Computed values

Crystal, Space group, System, Functional, Result
magnesium zinc oxide MgZn5O6, "Cm, No. 8", "-2.25% biaxial strain in (001), no Poisson relaxation", PBE, avg. NN distance r_NN 1.966 Å; shortest bond length from O to its first coordination sphere 1.948 Å; distance from oxygen to the furthest atom in its first coordination sphere 1.989 Å
orthorhombic tridymite (SiO2), C2221, "+2% biaxial strain in the (001) plane, other dimensions held", PBE, avg. NN distance r_NN 1.631 Å; shortest bond length from O to its first coordination sphere 1.625 Å; distance from oxygen to the furthest atom in its first coordination sphere 1.637 Å
CaF2-type CoSi2, -, "uniaxial [111] strain of +1%, laterally clamped", PBEsol, avg. NN distance r_NN 2.306 Å; shortest bond length from Co to its first coordination sphere 2.306 Å; distance from cobalt to the furthest atom in its first coordination sphere 2.315 Å
tin molybdenum telluride SnMoTe4, -, 2D slab, PBE, avg. NN distance r_NN 2.788 Å; z_max − z_min of the atomic positions 3.679 Å; lattice constant a 3.653 Å; b lattice parameter 7.210 Å; average distance from the Sn site to its 6 nearest neighbors 3.074 Å